Crystal; Symmetry; Case; Theory; Remark; ΔE_f [eV]
monoclinic ordered In0.6Al0.4P0.2As0.8; No. 8; neutral P_As defect (next to 1 Al and 3 In), 30-atom cell, from the pure elements; DFT (LDA); -; -0.16
ordered GaSe0.5S0.5; -; neutral Se_S defect in a sheet, 36-atom cell, from the pure elements; DFT-PBE; -; 0.08
InSbSe3; -; neutral V_Se defect (next to 4 In and 2 Sb) in a sheet, 20-atom cell, from the pure elements; DFT-PBEsol; -; 1.60
CuPt-ordered In0.5Ga0.5As; No. 160; neutral As_Ga defect, 28-atom cell, from the pure elements; DFT-r2SCAN; -; 2.01
rhombohedral ordered Na0.5Li0.5Ta0.5Nb0.5O3; No. 146; neutral Nb_Na defect, 40-atom cell, from the pure elements; DFT-r2SCAN; -; 3.08
tetragonal GeO2; -; neutral V_Ge defect, 24-atom cell, O-rich; MACE-MPA-0+D3(BJ) (machine-learned potential); -; 5.48
cubic ordered Sn0.25Si0.75C; No. 215; neutral V_Si defect, 32-atom cell, from the pure elements; SCAN; doubtful: it includes the strain energy of another functional's geometry; 7.55
triclinic ordered Sn0.25Ge0.75Se0.25Te0.75; No. 1; neutral Sn_Ge defect (site 1 of 3), under -1% of biaxial strain in the (001) plane (on the ordered crystal's own axes), 32-atom cell, from the pure elements; PET-MAD-S 1.6 (machine-learned potential); -; -0.37
NaLiGa8; C2/m; neutral Li interstitial, 30-atom cell, from the pure elements; MACE-MPA-0 (machine-learned potential); -; -0.30
monoclinic ordered Si0.5Ge0.5; No. 8; neutral Si_i defect, 36-atom cell, Si-rich; PET-OMat-S (machine-learned potential); -; 3.35
rhombohedral ordered Ga0.25Al0.75P0.75As0.25; No. 160; neutral V_P defect (next to 1 Al and 3 Ga), 32-atom cell, from the pure elements; DFT-PBE; doubtful: it includes the strain energy of another functional's geometry; 2.94
orthorhombic ordered Hf0.5Ti0.5NbN2; No. 25; neutral V_Ti defect, 32-atom cell, from the pure elements; DFT-r2SCAN; doubtful: it includes the strain energy of another functional's geometry; 3.76
O3-NaO2Rh; -; neutral V_Na defect, 28-atom cell, from the pure elements; DFT-PBE; doubtful: it includes the strain energy of another functional's geometry; 2.05
rhombohedral AlGaO3; No. 161; neutral V_Ga defect, 40-atom cell, from the pure elements; PBE+D3(BJ); doubtful: it includes the strain energy of another functional's geometry; 8.87
trigonal Ge2Sn; No. 156; neutral F_i defect, 24-atom cell, Ge-rich; optB86b-vdW; doubtful: it includes the strain energy of another functional's geometry; -2.38
hexagonal close-packed Zr; -; neutral H_i defect, 36-atom cell, from the pure elements; DFT-PBE; doubtful: it includes the strain energy of another functional's geometry; -0.36
monoclinic LaO8Ta2Y; No. 3; neutral Y_i defect, 24-atom cell, from the pure elements; SevenNet-0 (machine-learned potential); -; 3.02
trigonal AlInNSb; No. 156; neutral Al_Sb defect, 36-atom cell, from the pure elements; PET-OMAD-S (machine-learned potential); -; 1.10
trigonal AlGa5N6; No. 157; neutral V_Ga defect (site 2 of 2), 36-atom cell, from the pure elements; DFT-PBE; doubtful; 6.98
monoclinic ordered GaAs0.8Sb0.2; No. 8; neutral Ga_As defect (site 2 of 4), 30-atom cell, from the pure elements; DFT (LDA); doubtful: it includes the strain energy of another functional's geometry; 1.53
Al2B3N5; C2; neutral N vacancy (site 1 of 3), 30-atom cell, from the pure elements; MACE-MPA-0 (machine-learned potential); -; 4.57
monoclinic Ge3Si4; No. 8; neutral Si_Ge defect (site 3 of 6), 42-atom cell, Si-rich; DFT-PBEsol; doubtful: it includes the strain energy of another functional's geometry; 0.01
tetragonal NTi; No. 139; neutral V_Ti defect, under +3% of biaxial strain in the (001) plane, 32-atom cell, Ti-rich; DFT-PBE; -; 3.53
monoclinic Ag10Cu2SbSn3; No. 6; neutral V_Ag defect (site 7 of 10), 32-atom cell, from the pure elements; DFT-r2SCAN; doubtful; 0.25